Computed values

When the Mo(N(CH3)2)4/purge/H2/purge sequence for thermal ALD of Mo on Mo(111) (doses: 10 Pa for 2 s then 100 Pa for 10 s, with 5 s purges) is calculated with a mean-field microkinetic model on r²SCAN+rVV10//rev-vdW-DF2 (worse than guessing on published processes) (remark: this model missed its lab check; the model has no sink for the precursor's carbon, so any that stays limits growth; no sign that the precursor is stable; saturation is unsure, as dense layers rebuild the surface), the high-temperature end of the ALD window for a scan from 50 to 400 °C is 275 °C. We ran a mean-field microkinetic model on optB88-vdW//rev-vdW-DF2 (worse than guessing on published processes) on AB-type thermal ALD of Ru on Ru(10-11) (A = Ru(1,3-butadiene)(PhEt), B = HCOOH) (doses: 10 Pa for 2 s then 100 Pa for 10 s, with 5 s purges, PhEt: ethylbenzene) (remark: this model missed its lab check; the precursor already loosens a ligand as it lands; the model has no sink for the precursor's carbon, so any that stays limits growth; no sign that the precursor is stable) and found that its high-temperature end of the ALD window for a scan from 50 to 400 °C is 400 °C. When the thermal ALD cycle WOF4 / purge / Si2H6 / purge for W on W(110) (doses: 10 Pa for 2 s then 100 Pa for 10 s, with 5 s purges) is calculated with a mean-field microkinetic model on r²SCAN+rVV10//rev-vdW-DF2 (worse than guessing on published processes) (remark: this model missed its lab check; some by-products' volatility is assumed; saturation is unsure, as dense layers rebuild the surface), the high-temperature end of the ALD window for a scan from 50 to 400 °C is 400 °C. We ran a mean-field microkinetic model on rev-vdW-DF2 (worse than guessing on published processes) on thermal ALD of Ni on Ni(111) from NiCp(NO), then H2O (doses: 10 Pa for 2 s then 100 Pa for 10 s, with 5 s purges) (remark: this model missed its lab check; may miss an oxide, with no Hubbard U; the model has no sink for the precursor's carbon, so any that stays limits growth; no sign that the precursor is stable; rests on which adsorbates are assumed to crowd each other; the precursor may go on decomposing, so the real window may end far lower; the film may be impure) and found that its high-temperature end of the ALD window for a scan from 50 to 400 °C is 400 °C. When thermal ALD of Ir on Ir(211) from Ir(EtCp)(cod), then NH3 (doses: 10 Pa for 2 s then 100 Pa for 10 s, with 5 s purges, cod: 1,5-cyclooctadiene) is calculated with a mean-field microkinetic model on rev-vdW-DF2 (worse than guessing on published processes) (remark: this model missed its lab check; every site acts as a step edge in the model; the precursor already loosens a ligand as it lands; the model has no sink for the precursor's carbon, so any that stays limits growth; no sign that the precursor is stable; the precursor may go on decomposing, so the real window may end far lower; the film may be impure), the high-temperature end of the ALD window for a scan from 50 to 400 °C is 400 °C.